{"compound": "Ba₂Zn₃In₄Sn", "space_group": "P4̄m2, No. 115", "system": "V_In (q = 0) (site 1 of 3), relative to the pure elements, supercell of 30 atoms", "method": "MACE-MPA-0 (machine-learned potential)", "formation energy [eV]": 1.1}
{"compound": "ZrCu₃", "space_group": "C2/m, No. 12", "system": "Bᵢ (q = 0), Cu-rich limit, 36-atom supercell", "method": "GGA-PBEsol", "formation energy [eV]": 0.7}
{"compound": "Y₂Ta₂C₃", "space_group": "P1̄, No. 2", "system": "Y_Ta (q = 0), relative to the pure elements, supercell of 35 atoms", "method": "HSE06 hybrid DFT", "remark": "doubtful: it includes the strain energy of another functional's geometry", "formation energy [eV]": 1.1}
{"compound": "Ca₂MnPd₃As₄", "space_group": "P4̄m2, No. 115", "system": "Mn_Pd (q = 0) (4-fold site), relative to the pure elements, supercell of 30 atoms", "method": "SevenNet-0 (machine-learned potential)", "formation energy [eV]": 0.7}